Simulation summary

[PET-OMat-S (machine-learned potential)] cubic LaZn intermetallic (#221), -1.5% biaxial strain in (110), no Poisson relaxation: strain energy = 4.030 meV per atom, average in-plane stress (tensile positive) = -1.707 GPa
[GGA-PBEsol] tetragonal zirconia (ZrO2) (#137), +1% equibiaxial strain in (001): strain energy = 3.577 meV per atom, average in-plane stress (tensile positive) = 5.501 GPa
[GGA-PBEsol] tetragonal magnesium zinc oxide Mg3ZnO4 (#123), -2.4% biaxial strain in (001), no Poisson relaxation: strain energy = 15.28 meV per atom, average in-plane stress (tensile positive) = -10.82 GPa
[r²SCAN] rhombohedral strontium mercury oxide SrHgO2 (#166), -1.5% equibiaxial strain in (0001): strain energy = 2.914 meV per atom, average in-plane stress (tensile positive) = -1.353 GPa
[GFN1-xTB (tight binding)] zincblende boron phosphide (#216), +2% uniaxial deformation along [111], cell otherwise fixed: strain energy = 5.417 meV per atom, applied uniaxial stress (σ > 0 for tension) = 7.122 GPa
[PET-OMat-S (machine-learned potential)] Ag (Fm-3m), -3% biaxial strain in the (001) plane, other dimensions held: strain energy = 19.40 meV per atom, average in-plane stress (tensile positive) = -6.438 GPa
[MACE-MPA-0 (machine-learned potential)] rocksalt scandium antimonide, -1% equibiaxial strain in (110): strain energy = 2.091 meV per atom, average in-plane stress (tensile positive) = -1.334 GPa
[PET-OMat-S+D3(BJ) (machine-learned potential)] antifluorite rubidium selenide, -2.25% biaxial strain in (001), no Poisson relaxation: strain energy = 4.870 meV per atom, average in-plane stress (tensile positive) = -0.860 GPa
[GGA-PBEsol] hexagonal indium nitride, +1% uniaxial deformation along [0001], cell otherwise fixed: strain energy = 1.028 meV per atom, applied uniaxial stress (σ > 0 for tension) = 2.186 GPa
[GGA-PBEsol] zincblende indium phosphide, +1.5% uniaxial deformation along [001], cell otherwise fixed: strain energy = 1.635 meV per atom, applied uniaxial stress (σ > 0 for tension) = 1.397 GPa
[PET-OMat-S (machine-learned potential)] rocksalt magnesium sulfide, +2% biaxial strain in (001), no Poisson relaxation: strain energy = 7.309 meV per atom, average in-plane stress (tensile positive) = 3.166 GPa
[PET-OMat-S (machine-learned potential)] NiAs-type IrSn (P63/mmc), -1.6% biaxial strain in the (0001) plane: strain energy = 7.938 meV per atom, average in-plane stress (tensile positive) = -4.186 GPa